Simulation summary

Q: What does r2SCAN meta-GGA give for La2Pd4InAs3 (P-4m2)?
A: The real dielectric function ε_1(633 nm) is 3.4 and the optical dielectric constant (imaginary part, 633 nm) is 16.

Task: estimate the r2SCAN meta-GGA result for Gd2AuGe (Amm2).
Answer: number of electrons in occupied 5d states per Gd atom 2.0, normalized first moment of the occupied Gd 5d projected density of states about E_F -2.30 eV, number of electrons in occupied 4f states per Gd atom 7.1, normalized first moment of the occupied Gd 4f projected density of states about E_F -5.53 eV, number of electrons in occupied 5d states per Au atom 9.5 and normalized first moment of the occupied Au 5d projected density of states about E_F -5.15 eV

Task: estimate the r2SCAN meta-GGA result for YNi4Ga6 (P-6m2).
Answer: number of electrons in occupied 4d states per Y atom 2.1, normalized first moment of the occupied Y 4d projected density of states about E_F -2.75 eV, number of electrons in occupied 3d states per Ni atom 8.9, normalized first moment of the occupied Ni 3d projected density of states about E_F -2.09 eV, number of electrons in occupied 4s states per Ga atom 1.1 and normalized first moment of the occupied Ga 4s projected density of states about E_F -6.84 eV

Q: What does r²SCAN shifted to the HSE06 gap give for Ba2Mg2As2O (C2/m)?
A: The long-wavelength refractive index is 2.65, the optical dielectric constant is 7.02, the refractive index n (λ = 589 nm) is 3.01, the static electronic birefringence is 0.086, the 589 nm birefringence is 0.147 and the direct absorption onset at α = 1 μm⁻¹ is 2.33 eV.

Q: What does r2SCAN meta-GGA give for LaMgNiAl (Amm2)?
A: The imaginary part of the interband dielectric function at 0.5 eV is 51, the imaginary part of the interband dielectric function at 0.75 eV is 40, the imaginary part of the interband dielectric function at 1 eV is 32, the imaginary part of the interband dielectric function at 1.25 eV is 30, the imaginary part of the interband dielectric function at 1.5 eV is 28 and the imaginary part of the interband dielectric function at 2 eV is 25.

Task: estimate the r2SCAN meta-GGA result for Sc2TiO5 (Cmcm).
Answer: electron effective mass along [100] 1.9 mₑ, electron effective mass along b 7.2 mₑ and electron effective mass along the c axis 20 mₑ

Task: estimate the r2SCAN meta-GGA result for YNiGe3 (I4mm).
Answer: ⟨q_Bader⟩(Y) 1.73 e, ⟨q_Bader⟩(Ni) -0.51 e and ⟨q_Bader⟩(Ge) -0.41 e

Q: What does r²SCAN+U give for AgCdMnCl6 (P-31c)?
A: The number of electrons in occupied 4d states per Ag atom is 9.7, the normalized first moment of the occupied Ag 4d projected density of states about E_F is -2.52 eV, the number of electrons in occupied 4d states per Cd atom is 10, the normalized first moment of the occupied Cd 4d projected density of states about E_F is -7.43 eV, the number of electrons in occupied 3d states per Mn atom is 5.1 and the normalized first moment of the occupied Mn 3d projected density of states about E_F is -3.62 eV.

Q: What does r²SCAN+rVV10 give for C8H14Cl4CuN4S2 (P-1)?
A: The number of electrons in occupied 3d states per Cu atom is 9.3, the VBM-referenced center of mass of the occupied Cu 3d partial DOS is -2.33 eV, the number of electrons in occupied 2p states per C atom is 2.7, the VBM-referenced center of mass of the occupied C 2p partial DOS is -5.37 eV, the number of electrons in occupied 2p states per N atom is 3.8 and the VBM-referenced center of mass of the occupied N 2p partial DOS is -6.58 eV.

Q: What does r2SCAN meta-GGA give for ScTi2Ga2 (P4/mbm)?
A: The ħω_p is 1.74 eV, the root-mean-square Fermi velocity is 1.46 ×10⁵ m/s, the figure of merit ρ_0λ is 26.7 ×10⁻¹⁶ Ω m², the ω_p,min is 1.44 eV, the maximum plasma frequency is 2.23 eV and the product of bulk resistivity and mean free path (ρ_0λ) along the optimal axis is 20.2 ×10⁻¹⁶ Ω m².

Q: What does r2SCAN meta-GGA give for LaNiGa2 (R-3m)?
A: The imaginary part of the interband dielectric function at 0.5 eV is 78, the imaginary part of the interband dielectric function at 0.75 eV is 45, the imaginary part of the interband dielectric function at 1 eV is 28, the imaginary part of the interband dielectric function at 1.25 eV is 18, the imaginary part of the interband dielectric function at 1.5 eV is 12 and the imaginary part of the interband dielectric function at 2 eV is 12.

Q: What does r²SCAN+U give for RbCeTa2O7 (P4/mmm)?
A: The formation enthalpy is -3.28 eV/atom.

Q: What does r²SCAN+rVV10 give for C10H8BiCl3N2 (P-1)?
A: The elastic constant C45 is -1.5 GPa, the elastic constant C46 is -0.6 GPa and the elastic constant C56 is 1.1 GPa.

Q: What does r2SCAN meta-GGA give for Mg5Au6Ga (Immm)?
A: The ⟨q_Bader⟩(Mg) is 1.63 e, the ⟨q_Bader⟩(Au) is -1.45 e and the ⟨q_Bader⟩(Ga) is 0.54 e.

Q: What does r2SCAN meta-GGA give for Sc2MnAl3 (R-3m)?
A: The volume is 17.7 Å³ per atom.

Q: What does r²SCAN+rVV10 give for Zr2Te (C2/m)?
A: The perceptual lightness L* is 72, the redness (a*) is 1, the b* coordinate in CIELAB colour space is 3 and the CIELAB chroma is 3.

Task: estimate the r2SCAN meta-GGA result for Eu3Cu2Zn2P4 (P-3m1).
Answer: ⟨q_Bader⟩(Eu) 1.38 e, ⟨q_Bader⟩(Cu) -0.10 e, ⟨q_Bader⟩(Zn) 0.61 e and ⟨q_Bader⟩(P) -1.29 e

Task: estimate the r2SCAN meta-GGA result for Fe3Rh3Si2 (R3m).
Answer: saturation magnetisation μ_0M_s 1.24 T and spin polarisation P(E_F) -35 %

Q: What does r2SCAN meta-GGA give for TmZn2 (Imma) (remark: metallic, and in good metals electrons carry most of the heat)?
A: The B/G is 1.55, the v_l is 4.09 km/s, the shear wave velocity is 2.41 km/s, the mean acoustic wave velocity is 2.67 km/s, the Θ_D is 298 K and the minimum lattice contribution to the thermal conductivity is 0.70 W m-1 K-1.

Q: What does r²SCAN+U give for CePu2O4 (Fd-3m)?
A: The small-sphere absorption in water over the 400–700 nm range is 15 μm²/μm³ and the small-sphere absorption in water over the 700–1350 nm range is 13 μm²/μm³.

Q: What does r2SCAN meta-GGA give for Ni8As2P (Immm)?
A: The formation enthalpy is -0.21 eV/atom.

Task: estimate the r2SCAN meta-GGA result for Sr2MnPd3Ge4 (P-4m2).
Answer: modulus of the manganese nuclear quadrupole coupling e²Qq/h 15.9 MHz and highest NQR transition frequency for Mn 4.76 MHz

Task: estimate the r2SCAN meta-GGA result for CaNiRh (Imma).
Answer: elastic constant C11 171 GPa, elastic constant C12 70.3 GPa, elastic constant C13 85.6 GPa, elastic constant C22 203 GPa, elastic constant C23 87.4 GPa and elastic constant C33 171 GPa

Task: estimate the HSE06 hybrid DFT result for Cs2CuI8 (P-1).
Answer: theoretical energy gap 1.18 eV